Computed values

Compound  System  Functional  Remark  Result
amorphous indium gallium oxide with an atomic In:Ga ratio of 1:1  O atom (bonded to 1 In and 2 Ga; 2.71 Å from the defect) at an O vacancy holding one H (charge -1; as H on metal; the missing O was bonded to 1 In and 2 Ga; nearest metals Ga at 1.6 Å, Ga at 1.6 Å, In at 2.3 Å, In at 3.4 Å and Ga at 3.6 Å)  r2SCAN meta-GGA  such values missed their lab check; a learned potential made the glass; metals trap two of the electrons, and in HSE06 such forms are almost never as stable as charge +1  C_Q(¹⁷O) 3.97 MHz; asymmetry parameter η of the electric field gradient tensor 0.52
amorphous indium zinc oxide with an atomic In:Zn ratio of 1:1  O atom (bonded to 2 In and 2 Zn; 2.92 Å from the defect) at an O vacancy (charge +2; the missing O was bonded to 2 In and 2 Zn; nearest metals In at 2.2 Å, Zn at 2.3 Å, Zn at 2.5 Å, In at 2.7 Å and Zn at 2.9 Å)  r2SCAN meta-GGA  such values missed their lab check; a learned potential made the glass; includes a lasting rearrangement of the glass  C_Q(¹⁷O) -1.97 MHz; asymmetry parameter η of the electric field gradient tensor 0.27
amorphous In-Ga-Zn oxide (In:Ga:Zn = 1:1:4)  O atom (bonded to 1 In, 1 Ga and 2 Zn; 3.43 Å from the defect) at an O vacancy (charge +2; the missing O was bonded to 4 Zn; nearest metals Zn at 1.9 Å, Zn at 2.0 Å, Zn at 2.2 Å, Zn at 2.5 Å and Zn at 3.4 Å)  LAK on r2SCAN geometries  such values missed their lab check; a learned potential made the glass; includes a lasting rearrangement of the glass  C_Q(¹⁷O) 2.25 MHz
amorphous In-Ga-Zn oxide (In:Ga:Zn = 1:2:1)  O atom (bonded to 1 In, 1 Ga and 1 Zn; 2.19 Å from the defect) at interstitial H (charge +1; as a hydroxyl; nearest metals Ga at 2.5 Å, Ga at 2.5 Å, Zn at 2.9 Å, In at 3.0 Å and In at 3.9 Å)  HSE06 on r2SCAN geometries  such values missed their lab check; a learned potential made the glass  C_Q(¹⁷O) 4.53 MHz
amorphous In-Ga-Zn oxide (In:Ga:Zn = 2:3:1)  O atom (neighbours Ga at 1.90 Å (which has 4 O), Zn at 2.03 Å (4 O), In at 2.08 Å (4 O), In at 2.41 Å (5 O); 2.58 Å from the defect) at an O vacancy (charge +2; the missing O was bonded to 4 In; nearest metals In at 2.0 Å, In at 2.3 Å, In at 2.3 Å, In at 2.4 Å and Ga at 3.8 Å)  HSE06 on r2SCAN geometries  such values missed their lab check; a learned potential made the glass; includes a lasting rearrangement of the glass  C_Q(¹⁷O) -3.82 MHz; asymmetry parameter η of the electric field gradient tensor 0.54
amorphous gallium zinc oxide with an atomic Ga:Zn ratio of 1:1  O atom (neighbours Ga at 1.92 Å (which has 4 O), Zn at 2.00 Å (4 O), Zn at 2.01 Å (4 O), Zn at 2.15 Å (4 O); 3.04 Å from the defect) at an O vacancy (charge 0; the missing O was bonded to 2 Ga and 1 Zn; nearest metals Ga at 1.7 Å, Zn at 1.9 Å, Ga at 2.9 Å, Ga at 3.0 Å and Ga at 3.6 Å)  HSE06 on r2SCAN geometries  such values missed their lab check; a learned potential made the glass; includes a lasting rearrangement of the glass  C_Q(¹⁷O) 3.14 MHz; asymmetry parameter η of the electric field gradient tensor 0.78
amorphous InGaZnO_x (In/Ga/Zn molar ratio 2/1/1)  O atom (bonded to 1 In, 1 Ga and 2 Zn; 2.74 Å from the defect) at an O vacancy with one H 2.2 Å away (charge -1; as H on metal; the missing O was bonded to 1 In and 2 Ga; the metals nearest to the vacant site are Ga at 1.0 Å, Ga at 1.8 Å, In at 2.7 Å, In at 3.0 Å and Zn at 3.4 Å)  HSE06 on r2SCAN geometries  such values missed their lab check; a learned potential made the glass; metals trap two of the electrons, and in HSE06 such forms are almost never as stable as charge +1  C_Q(¹⁷O) 3.31 MHz
amorphous In-Ga oxide (In:Ga = 3:1)  O atom (bonded to 3 In; to 4 In without the defect; 2.63 Å from the defect) at an O vacancy (charge 0; the missing O was bonded to 4 In; nearest metals In at 1.7 Å, In at 2.2 Å, In at 2.4 Å, In at 2.8 Å and In at 3.3 Å)  LAK on r2SCAN geometries  such values missed their lab check; a learned potential made the glass; it may ionize in a larger cell  C_Q(¹⁷O) -1.94 MHz